{"formula": "Sn₆Au₃NiPd₂", "sg": "C2/m, no. 12", "case": "(110)-oriented surface, 8.1 Å film", "xc": "HSE06 hybrid DFT", "computed band gap [eV]": 0.00}
{"formula": "Ag15InSn4", "sg": "P4/mmm", "case": "neutral In-on-Ag antisite (site 3 of 6), 40-atom cell, from the pure elements", "xc": "SevenNet-l3i5 (machine-learned potential)", "defect formation energy [eV]": 0.25}
{"formula": "Pt₃Nb₂S₈Se₂", "sg": "P3̄m1, no. 164", "case": "neutral S-on-Nb antisite defect (S_Nb), 45-atom cell", "xc": "r²SCAN+D3(BJ)", "remark": "doubtful: the cells may differ in a second way, such as a distortion that only some of them made, so their differences needn't come from the stated change", "density of states within about 0.4 eV of the Fermi level [states/eV per atom]": 0.204}
{"formula": "Pt₅Mn", "sg": "C2/m, no. 12", "xc": "GGA-PBEsol", "remark": "not the ground state", "energy of formation [eV per atom]": -0.17}
{"formula": "Pd2Ni3GeSi3", "sg": "Amm2", "case": "neutral Si-on-Pd antisite, 36-atom cell, from the pure elements", "xc": "GGA-PBEsol", "defect formation energy [eV]": 1.77}
{"formula": "LaCO", "sg": "C2/m, no. 12", "case": "(010)-oriented surface, 5.9 Å film", "xc": "r2SCAN meta-GGA", "electron affinity [eV]": 1.32}
{"formula": "Al₄Ru₅Nb", "sg": "P4/mmm, no. 123", "case": "(110)-oriented surface, 8.6 Å film", "xc": "MGGAC", "work function [eV]": 4.73}
{"formula": "NbVO₄", "sg": "C2/m, no. 12", "case": "(001)-oriented surface, 6.2 Å film", "xc": "GAM", "net moment [μB per atom]": 0.33}
{"formula": "Al₂TiSrBa₂O₉", "sg": "P3̄m1, no. 164", "xc": "OFR2", "remark": "doubtful: the average over energy may be far from the value at the Fermi level itself, and can even change the other way", "density of states within about 0.4 eV of the Fermi level [states/eV per atom]": 0.678}
{"formula": "FeSrO₆I", "sg": "P312, no. 149", "case": "(112̄0)-oriented surface, 10.4 Å film", "xc": "HSE06 hybrid DFT", "remark": "not the ground state; doubtful: two programs disagree under PBEsol", "computed band gap [eV]": 2.40}
{"formula": "NiSO₄", "sg": "Cmcm, no. 63", "case": "neutral native Ni interstitial (Niᵢ), 36-atom cell", "xc": "HSE06 hybrid DFT", "remark": "not the ground state; doubtful: the run may have ended in a false, metastable or unconverged electronic or spin state", "computed widest gap near the Fermi level [eV]": 1.244, "computed gap between filled and empty levels [eV]": 0.000, "largest spin moment on one atom [μB]": 1.714}
{"formula": "Ni₂V₃", "sg": "I4/mmm, no. 139", "xc": "r2SCAN meta-GGA", "computed band gap [eV]": 0.00}
{"formula": "Pd₂Co", "sg": "Immm, no. 71", "case": "(001)-oriented surface, 12.1 Å film", "xc": "PBEsol+DMFT", "computed band gap [eV]": 0.00}
{"formula": "Si₂CGe", "sg": "Cm, no. 8", "case": "neutral Si-site vacancy (V_Si) (site 8 of 8), 48-atom cell", "xc": "r2SCAN meta-GGA", "mean outward shift of the defect site's first shell of neighbours [Å]": 0.112, "largest shift of a host atom [Å]": 1.977}
{"formula": "antiperovskite Co₃InN", "xc": "PBEsol+DMFT", "largest lasting moment of a d shell in the paramagnet [μB]": 0.564, "largest instantaneous moment of a d shell [μB]": 1.498, "mass enhancement of the quasiparticles": 2.182}
{"formula": "PtCo₂Mo", "sg": "I4̄m2, no. 119", "xc": "r2SCAN meta-GGA", "net moment [μB per atom]": 0.69}